Calculated properties

Calculations on CoNi₃Te₄O₄ (I4mm) with PBEsol (remark: doubtful: the cell and its end members may not have kept one structure) yield a ΔE_mix vs. P4/nmm NiTeO and P4/nmm CoTeO of -26.86 meV/atom.